Simulation summary

We ran DFT-r2SCAN on IrB (P63/mmc) and found that its unit cell dimension a is 3.483 Å, its c-axis lattice parameter is 3.994 Å, its mass per unit volume is 16.07 g/cm3 and its mean distance to the closest neighbouring atom is 2.121 Å.

When ordered Sn0.1Si0.4Ge0.5 (Imm2) is calculated with DFT-HSE06, the atomic volume is 22.7 A^3/atom.

We ran DFT-HSE06 on GeIrMoSi (Cmmm) and found that its D(E) averaged from about 0.2 eV below to about 0.2 eV above EF is 0.394 states/eV per atom.

When CsKNa2Te2 (P4mm) is calculated with DFT-r2SCAN, the me* is 0.26 m₀.

When TiNiGa (P-62m) (-1% biaxial strain in the (10-10) plane) is calculated with MACE-MPA-0 (machine-learned potential), the min. optical phonon freq. at Γ (imag. as negative) is 117.0 cm⁻¹.

We ran BEEF-vdW on magnesium oxide (Fm-3m) (+2.4% biaxial strain in the (110) plane) and found that its calculated bandgap is 4.16 eV. As measured, unstrained MgO (rocksalt, Fm-3m) has a band gap of 7.77 eV (300 K).

We ran BLYP on CuMgO2 (P4/mmm) and found that its min. optical phonon freq. at Γ (imag. as negative) is -246.1 cm⁻¹.

When BrCl5K3Lu (P1) is calculated with HISS, the calculated minimum direct band gap is 6.772 eV, the Voigt–Reuss–Hill shear modulus is 6.75 GPa, the Hill-averaged Young's modulus is 17.65 GPa, the isotropic Poisson ratio (VRH) is 0.306, the longitudinal sound velocity vl (polycrystalline) is 2.961 km s⁻¹ and the vt (polycrystal) is 1.564 km s⁻¹.

We ran DFT-HSE06 on AsBaP (P2_1/m) and found that its calculated bandgap is 0.00 eV.

When KNbS3 (Amm2) is calculated with DFT-HSE06, the calculated bandgap is 0.42 eV.

We ran DFT-r2SCAN on In2Te (R-3m) (at 8 GPa) and found that its unit cell dimension a is 3.996 Å, its c-axis lattice parameter is 33.99 Å, its mass per unit volume is 7.572 g/cm3, its mean distance to the closest neighbouring atom is 2.970 Å, its shortest In–X distance (X in the first shell) is 2.956 Å and its maximum distance from In to its first-shell neighbors is 3.009 Å. In experiments on In2Te (phase not stated) at ambient pressure, the density is 6.47 g/cm³.

When AlMoNiRu (F-43m) is calculated with HISS (remark: doubtful), the min. optical phonon freq. at Γ (imag. as negative) is 147.6 cm⁻¹.

When bismuth niobate (I4_1/amd) is calculated with DFT-PBEsol, the Debye temperature from elastic constants is 306.9 K.

We ran MACE-MPA-0 (machine-learned potential) on ordered CuGa0.5In1.5 (P-4m2) and found that its heat of formation is -0.01 eV/atom.

When hafnium molybdate (P-3m1) (-1.2% biaxial strain in the (0001) plane) is calculated with r2SCAN+D3(BJ), the atomic volume is 15.9 A^3/atom.

We ran DFT-PBEsol on discandium carbide (R-3m) and found that its e-ph resistivity at 300 K (I ∥ ab) is 26.70 μΩ cm, its e-ph resistivity at 300 K (I ∥ c) is 174.5 μΩ cm, its electron-phonon coupling constant λ is 0.196 and its electronic MFP λe (T = 300 K) is 5.331 nm.

We ran PET-MAD-S 1.6 (machine-learned potential) on OS3Sr4 (C2/m) and found that its min. optical phonon freq. at Γ (imag. as negative) is 37.19 cm⁻¹.

We ran MVS on B19 MoIr (Pmma) (-1% uniaxial strain along [001]) and found that its D(E) averaged from about 0.2 eV below to about 0.2 eV above EF is 0.644 states/eV per atom and its mean Fermi velocity ⟨vF⟩ is 6.111 10⁵ m/s.

When 1T-PdSe2 (P-3m1) is calculated with BEEF-vdW, the D(E) averaged from about 0.4 eV below to about 0.4 eV above EF is 0.427 states/eV per atom.

When AsCdNaO4 (I-4) is calculated with DFT-PBEsol, the heat of formation is -1.41 eV/atom.

When B2BaHfO6 (R-3) (+2% uniaxial strain along [11-20]) is calculated with DFT-HSE06, the min. optical phonon freq. at Γ (imag. as negative) is 78.92 cm⁻¹.

When FeNi3S4 (P-43m) is calculated with PBEsol+DMFT, the largest local d moment surviving at long times in the paramagnet is 0.804 Bohr magnetons, the largest instantaneous d-shell magnetic moment is 1.984 Bohr magnetons and the ratio of the quasiparticle effective mass to the band mass is 1.721.

When CoMgRuTa (F-43m) (on the lattice of TaRuCoZn) is calculated with DFT-PBEsol, the magnetic moment is 0.00 μB per atom.

We ran r2SCAN+SOC on Ge2HfMo5 (P-4m2) and found that its atomic volume is 15.6 A^3/atom.

We ran DFT-PBEsol on Al7Sb (P-6m2) and found that its min. optical phonon freq. at Γ (imag. as negative) is 42.37 cm⁻¹.

We ran vdW-DF2 on B2O4Pt (C2/c) and found that its atomic volume is 9.8 A^3/atom.

We ran DFT-HSE06 on Ge2HfO8Sn (Cmm2) and found that its calculated minimum direct band gap is 3.744 eV.

When Br3Cl3GeRbSc (P1) is calculated with LAK (remark: doubtful: it includes the strain energy of another functional's geometry), the heat of formation is -1.81 eV/atom.

When Ga2AlBN4 (P-42m) is calculated with DFT-r2SCAN, the min. optical phonon freq. at Γ (imag. as negative) is 217.2 cm⁻¹, the κl,avg (300 K) is 79.07 W m-1 K-1, the phonon thermal conductivity perpendicular to the c-axis at 300 K is 84.81 W m-1 K-1, the c-axis lattice thermal conductivity at 300 K is 67.58 W m-1 K-1 and the average lattice thermal conductivity of the isotopically pure crystal at 300 K is 85.39 W m-1 K-1.

When NbMnTe4 (P2/m) (on the lattice of IrMnTe4) is calculated with N12, the D(E) averaged from about 0.2 eV below to about 0.2 eV above EF is 0.827 states/eV per atom, the spin polarization ratio near the Fermi energy is -13.30 % and the maximum local spin moment is 3.134 Bohr magnetons.

We ran DFT-PBEsol on Cu2GeSr (R-3m) and found that its direction-averaged ρλ is 16.04 10⁻¹⁶ Ω m², its ρλ figure of merit for basal-plane transport is 13.26 10⁻¹⁶ Ω m², its product of resistivity and electron mean free path along the c direction is 27.65 10⁻¹⁶ Ω m², its isotropic Poisson ratio (VRH) is 0.281, its longitudinal sound velocity vl (polycrystalline) is 4.208 km s⁻¹ and its vt (polycrystal) is 2.323 km s⁻¹.

We ran GFN1-xTB (tight binding) on Ge2Si3Sn (I-4m2) (remark: without LO-TO splitting) and found that its top zone-centre optical mode is 418 cm⁻¹.